First-principles data

When Pb_In in In2Pd7Ba3 [C2/m] (1 out of 6) is calculated with SCAN+rVV10, the electronic density of states near the Fermi level (within about 0.4 eV) is 0.404 states/eV per atom.
We ran optB88-vdW on Pd6FeY [P4/mmm] and found that its electronic density of states near the Fermi level (within about 0.4 eV) is 0.727 states/eV per atom, its spin polarisation near the Fermi level is -17.91 % and its max. atomic spin moment m_s is 3.276 μ_B.
We ran EV93 on Ta3TiVC5 [I4mm] and found that its electronic density of states near the Fermi level (within about 0.4 eV) is 0.395 states/eV per atom.
We ran r2SCAN on C substituting for B in NpB12 [Fm-3m] (8.33% C) and found that its electronic density of states near the Fermi level (within about 0.4 eV) is 0.286 states/eV per atom, its spin polarisation near the Fermi level is 44.72 %, its net μ_spin per cell is 3.767 μ_B and its max. atomic spin moment m_s is 3.053 μ_B.
We ran LDA on Al8Rh2Ti [Immm] and found that its electronic density of states near the Fermi level (within about 0.4 eV) is 0.365 states/eV per atom.
We ran PBEsol on Sc_Al (3-fold site) in Al2Ga2N3P [R3m] (1 out of 8) and found that its electronic density of states near the Fermi level (within about 0.4 eV) is 0.114 states/eV per atom.
We ran rSCAN on Sn15BeRu8 [Imm2] and found that its electronic density of states near the Fermi level (within about 0.4 eV) is 0.595 states/eV per atom.
We ran OFR2 on Ti_Cr in C11b AlCr2 (1 out of 18) and found that its electronic density of states near the Fermi level (within about 0.4 eV) is 0.763 states/eV per atom.
We ran r²SCAN+rVV10 on a neutral V-on-Hf antisite (next to 12 Fe and 4 Hf) in Hf3VFe8 [R3m] (36-atom cell) (remark: doubtful) and found that its electronic density of states near the Fermi level (within about 0.4 eV) is 0.713 states/eV per atom, its spin polarisation near the Fermi level is -32.49 %, its net μ_spin per cell is 40.75 μ_B and its max. atomic spin moment m_s is 2.520 μ_B.
We ran PBEsol on V_In (q = 0) (site 1 of 2) in In6YLa [P-6m2] (supercell of 24 atoms) and found that its electronic density of states near the Fermi level (within about 0.4 eV) is 0.473 states/eV per atom.
We ran r2SCAN on Ti_V (next to 8 V) in CoV7 [Im-3m] (1 out of 28) and found that its electronic density of states near the Fermi level (within about 0.4 eV) is 1.277 states/eV per atom.
We ran r²SCAN+SOC on Ta2Hf2C3 [P-1] and found that its electronic density of states near the Fermi level (within about 0.4 eV) is 0.266 states/eV per atom.
We ran r2SCAN on Va_Te (q = 0) (site 1 of 3) in ordered MoVS2.5Te1.5 [P3m1] (supercell of 36 atoms) and found that its electronic density of states near the Fermi level (within about 0.4 eV) is 0.334 states/eV per atom, its spin polarisation near the Fermi level is -2.06 %, its net μ_spin per cell is 6.02 μ_B and its max. atomic spin moment m_s is 1.148 μ_B.
When Zr substituting for W in TiWP2 [P-3m1] (1 in 9) is calculated with GAM (remark: doubtful: it relaxed to a cell whose proportions differ from the given one's by over 8%), the electronic density of states near the Fermi level (within about 0.4 eV) is 0.403 states/eV per atom.
We ran N12 on V_Ag (q = 0) (4-fold site) in GaIn4Ag3Ba2 [P-4m2] (supercell of 30 atoms) and found that its electronic density of states near the Fermi level (within about 0.4 eV) is 0.566 states/eV per atom.
When a neutral Zn vacancy in AuCu5Zn2 [Pbam] (32-atom cell) is calculated with rMS-RPBEl, the electronic density of states near the Fermi level (within about 0.4 eV) is 0.297 states/eV per atom.
We ran OFR2 on Ga2Mo3VC2 [P3m1] and found that its electronic density of states near the Fermi level (within about 0.4 eV) is 0.613 states/eV per atom.
When Au_Pt in filled skutterudite Pt4ThGe12 (1 out of 8) is calculated with HSE06, the electronic density of states near the Fermi level (within about 0.4 eV) is 0.349 states/eV per atom.
When VPd3 [Pm-3m] is calculated with LDA, the electronic density of states near the Fermi level (within about 0.4 eV) is 1.047 states/eV per atom, the spin polarisation near the Fermi level is 73.20 % and the max. atomic spin moment m_s is 1.383 μ_B.
When Ga_Sb in Au2Sb [P63/mmc] (1 out of 8) is calculated with PBEsol+D3(BJ), the electronic density of states near the Fermi level (within about 0.4 eV) is 0.372 states/eV per atom.
When Ir_i (q = 0) in Ga2IrBa [P63/mmc] (supercell of 32 atoms) is calculated with HSE06, the electronic density of states near the Fermi level (within about 0.4 eV) is 0.432 states/eV per atom.
When V_Zr (q = 0) in Zr4HfC4 [I4/m] (supercell of 36 atoms) is calculated with MS-PBEl, the electronic density of states near the Fermi level (within about 0.4 eV) is 0.292 states/eV per atom.
When 1T-NbSe2 is calculated with optB86b-vdW, the electronic density of states near the Fermi level (within about 0.4 eV) is 0.552 states/eV per atom.
We ran HSE06 on Pt_Zn (q = 0) in ZnPt6W [P4/mmm] (supercell of 32 atoms) and found that its electronic density of states near the Fermi level (within about 0.4 eV) is 0.447 states/eV per atom.
When Cu3NiLa3 [P-1] is calculated with optB88-vdW, the electronic density of states near the Fermi level (within about 0.4 eV) is 0.794 states/eV per atom.
When W_Ti in ordered Zr0.5Ti0.5Se2 [P2/m] (1 out of 4) is calculated with r2SCAN, the electronic density of states near the Fermi level (within about 0.4 eV) is 0.373 states/eV per atom.
When V_Zn (q = 0) (next to 6 Cu, 2 Pd and 4 Zn) in Zn6Cu5Pd [Cmmm] (supercell of 36 atoms) is calculated with r²SCAN+D3(BJ), the electronic density of states near the Fermi level (within about 0.4 eV) is 0.280 states/eV per atom.
When a neutral Sn vacancy (next to 3 Sc, 6 Sn and 3 Zr) in Sc3ZrSn2N2 [P3m1] (32-atom cell) is calculated with HSE06, the electronic density of states near the Fermi level (within about 0.4 eV) is 0.362 states/eV per atom.
We ran LDA on Si_Ni in NiZr3O [Cmcm] (1 out of 6) and found that its electronic density of states near the Fermi level (within about 0.4 eV) is 0.736 states/eV per atom.
We ran MS-PBEl on Al4ZnAg3Ba2 [P-4m2] and found that its electronic density of states near the Fermi level (within about 0.4 eV) is 0.607 states/eV per atom.
We ran vdW-DF2 on Al12Mo [Im-3] (remark: doubtful) and found that its electronic density of states near the Fermi level (within about 0.4 eV) is 0.325 states/eV per atom.
We ran r²SCAN+SOC on V_Ti (q = 0) in Ga2Ti3N [P4132] (supercell of 24 atoms) and found that its electronic density of states near the Fermi level (within about 0.4 eV) is 0.611 states/eV per atom.